Computed values

formula, case, theory, remark, "initial-state average ICOHP of the back bonds to Pt left unbroken, for surface Pt that gains 2 added H neighbours [eV]", "mean ICOHP of the intact Pt–Pt back bonds after modification, for surface Pt bonded to 2 added H [eV]"
"initially bare Pt(111), after adsorbing 22.5 H per nm²", 0.80 nm² cell, r2SCAN+rVV10, "a rebuilt layer, which a real surface needn't reach; from a provisional projection; r2SCAN+rVV10's magnetism here may be an artefact", -1.08, -0.95